Simulation summary

We ran transition-state theory on rev-vdW-DF2//r2SCAN+rVV10 on the reaction O-H* + Hf(NMe2)4 → O-Hf(NMe2)3* + HNMe2 (Hf(NMe2)4 = tetrakis(dimethylamido)hafnium) on a-HfO$_{2}$ slab with 6.7 surface OH per nm² (1.19 nm² supercell, gas pressure 10 Pa) (remark: not checked against measurements; one patch of a glass that a learned potential made; with estimated vibrations) and found that its Arrhenius activation energy of the gaseous product's desorption step, 250 °C is 0.73 eV and its 250 °C desorption rate constant of the gaseous product, as log10(k/s⁻¹) is 12.2.
We ran transition-state theory on ωB97M-V//r2SCAN+rVV10 on the reaction O-H* + Hf(MeCp)2Me(OMe) → O-Hf(MeCp)2(OMe)* + CH4 (Hf(MeCp)2Me(OMe) = methoxo(methyl)bis(methylcyclopentadienyl)hafnium) on a-Al$_{2}$O$_{3}$ slab with 7.2 surface OH per nm² (2.22 nm² supercell, gas pressure 10 Pa) (remark: not checked against measurements; one patch of a glass that a learned potential made; the slab has a lower form) and found that its Arrhenius activation energy of the gaseous product's desorption step, 250 °C is 0.19 eV and its 250 °C desorption rate constant of the gaseous product, as log10(k/s⁻¹) is 11.8.
We ran transition-state theory on ωB97M-V//r2SCAN+rVV10 on the reaction O-H* + Hf(NMe2)4 → O-Hf(NMe2)3* + HNMe2 (Hf(NMe2)4 = tetrakis(dimethylamido)hafnium) at a full inhibitor layer of (dimethylamino)trimethylsilane (bound by SiMe3(NMe2) + H* → SiC3H9* + C2H7N; 0.7 per nm²) on methylated amorphous SiO2 (a model of SiOCH), with 2.8 Si-CH3 and 1.4 OH per nm² (1.45 nm² cell, gas at 10 Pa) (remark: not checked against measurements; one patch of a glass that a learned potential made; the slab may have a lower form; with estimated vibrations) and found that its Arrhenius activation energy of the gaseous product's desorption step, 250 °C is 0.57 eV and its 250 °C desorption rate constant of the gaseous product, as log10(k/s⁻¹) is 12.3.
We ran transition-state theory on r2SCAN+rVV10 on the reaction Mo(CO)6 → Mo(CO)5* + CO on amorphous Si3N4 with 4.3 F and 4.3 NH per nm² (1.16 nm² cell, gas at 10 Pa) (remark: not checked against measurements; its edge-sharing tetrahedra may be unusually reactive; one patch of a glass that a learned potential made; the slab has a lower form) and found that its Arrhenius activation energy of the gaseous product's desorption step, 250 °C is 0.16 eV, its log10 of the prefactor of desorption of the gaseous product in s⁻¹ at 250 °C is 14.5 and its 250 °C desorption rate constant of the gaseous product, as log10(k/s⁻¹) is 12.9.